Q: What does r²SCAN give for Au3Pd12V [P4/mmm]?
A: The average net Bader charge per V atom is 1.33 e, the average net Bader charge per Pd atom is -0.07 e and the average net Bader charge per Au atom is -0.17 e.

Q: What does r²SCAN give for Y5Zn4Ga [P4/mmm]?
A: The incompressibility is 67 GPa.

Task: estimate the r²SCAN result for Pu3GeC [P63/mmc].
Answer: average interband ε₂ between 800 and 2500 nm 24

Task: estimate the r2SCAN+rVV10 result for C12H8CoCuN8O4 [C2/c].
Answer: electron m* at 7° relative to the c axis 9.7 m0

Q: What does r2SCAN+rVV10 give for C11H13NO3 [P-1]?
A: The splitting of the top two valence bands is 0.01 eV.

Q: What does r²SCAN give for BaGeN2 [Cmce]?
A: The 5p orbital population per Ba atom (occupied states) is 5.9, the centre of gravity of the occupied Ba 5p states with respect to the top of the valence band is -12.04 eV, the 4s orbital population per Ge atom (occupied states) is 1.0, the centre of gravity of the occupied Ge 4s states with respect to the top of the valence band is -10.43 eV, the 4p orbital population per Ge atom (occupied states) is 1.3 and the centre of gravity of the occupied Ge 4p states with respect to the top of the valence band is -3.72 eV.

Q: What does r2SCAN+rVV10 give for La3AgO [Cmcm]?
A: The incompressibility is 60 GPa.

Task: estimate the r²SCAN result for Ga2Cu2Sc2Y [R-3m].
Answer: mean atomic volume 19.1 Å^3/atom